Calculated properties

crystal & system & theory & remark & result \\
\hline
a-InGaZnO (In:Ga:Zn = 4:1:1) & In atom (bonded to 5 O and 1 H; to 5 O without the defect; 2.10 Å from the defect) at an O vacancy holding one H (charge +1; as H on metal; the missing O was bonded to 3 In and 1 Zn; nearest metals Zn at 1.9 Å, In at 2.1 Å, In at 2.2 Å, In at 2.4 Å and In at 3.6 Å) & DFT (r2SCAN) & such values missed their lab check, which had only other elements; a learned potential made the glass & quadrupole coupling constant C_Q of ¹¹⁵In 214 MHz; electric-field-gradient (EFG) asymmetry η 0.71 \\
amorphous InGaZnO4 quenched at 270 K/ps & In atom (bonded to 4 O and 1 H; to 6 O without the defect; 2.36 Å from the defect) at an O vacancy holding one H (charge +1; as H on metal; the missing O was bonded to 2 In, 1 Ga and 1 Zn; nearest metals Ga at 1.8 Å, Zn at 2.2 Å, In at 2.6 Å, In at 2.8 Å and Ga at 3.3 Å) & HSE06 on r2SCAN geometries & such values missed their lab check, which had only other elements; a learned potential made the glass & quadrupole coupling constant C_Q of ¹¹⁵In -267 MHz \\
a-InGaZnO (In:Ga:Zn = 4:2:3) & In atom (bonded to 5 O; to 6 O without the defect; 3.96 Å from the defect) at an O vacancy (charge 0; the missing O was bonded to 1 In and 2 Ga; nearest metals Ga at 1.5 Å, In at 1.7 Å, Ga at 2.9 Å, In at 3.0 Å and Zn at 3.2 Å) & HSE06 on r2SCAN geometries & such values missed their lab check, which had only other elements; a learned potential made the glass & quadrupole coupling constant C_Q of ¹¹⁵In -303 MHz \\
a-InGaZnO (In:Ga:Zn = 3:1:1) & In atom (bonded to 5 O and 1 H; to 5 O without the defect; 2.12 Å from the defect) at interstitial H (charge -1; as H on metal; nearest metals In at 1.9 Å, In at 2.1 Å, In at 2.9 Å, In at 3.2 Å and In at 3.7 Å) & DFT (r2SCAN) & such values missed their lab check, which had only other elements; a learned potential made the glass; usually not the lowest form at this charge; includes a lasting rearrangement of the glass & quadrupole coupling constant C_Q of ¹¹⁵In 146 MHz; electric-field-gradient (EFG) asymmetry η 0.42 \\
a-InGaZnO (In:Ga:Zn = 5:1:3) & In atom (bonded to 5 O and 1 H; to 6 O without the defect; 2.33 Å from the defect) at an O vacancy holding one H (charge +1; as H on metal; the missing O was bonded to 2 In and 2 Zn; nearest metals Zn at 1.7 Å, In at 2.5 Å, In at 2.7 Å, Zn at 2.8 Å and Ga at 3.1 Å) & HSE06 on r2SCAN geometries & such values missed their lab check, which had only other elements; a learned potential made the glass; includes a lasting rearrangement of the glass; the sign means little, as η is near 1 & quadrupole coupling constant C_Q of ¹¹⁵In -225 MHz \\
amorphous In-Ga oxide (In:Ga = 1:1) & In atom (bonded to 6 O; 3.53 Å from the defect) at interstitial H (charge +1; as a hydroxyl; nearest metals Ga at 2.4 Å, In at 2.7 Å, Ga at 2.8 Å, In at 2.9 Å and In at 3.1 Å) & DFT (r2SCAN) & such values missed their lab check, which had only other elements; a learned potential made the glass; includes a lasting rearrangement of the glass & quadrupole coupling constant C_Q of ¹¹⁵In -207 MHz; electric-field-gradient (EFG) asymmetry η 0.49 \\
a-InGaZnO (In:Ga:Zn = 3:2:1) & In atom (bonded to 6 O at 2.12 to 2.28 Å), sample 2, generated by quenching, no defect introduced & LAK on r2SCAN geometries & such values missed their lab check, which had only other elements; a learned potential made the glass; the sign means little, as η is near 1 & quadrupole coupling constant C_Q of ¹¹⁵In 138 MHz \\
a-InGaZnO (In:Ga:Zn = 3:1:2) & In atom (bonded to 6 O; 3.06 Å from the defect) at interstitial H (charge +1; as a hydroxyl; nearest metals In at 2.6 Å, In at 2.6 Å, In at 2.7 Å, Ga at 2.8 Å and Ga at 2.9 Å) & DFT (r2SCAN) & such values missed their lab check, which had only other elements; a learned potential made the glass & quadrupole coupling constant C_Q of ¹¹⁵In -67 MHz; electric-field-gradient (EFG) asymmetry η 0.63 \\